Simulation summary

Pt3S2Se4 (C2/m) / PBE+D3(BJ) / volume: 19.0 Å³ per atom
Ba2CoHgO4 (P4/mmm) / PET-OMat-S (machine-learned potential) / volume: 19.3 Å³ per atom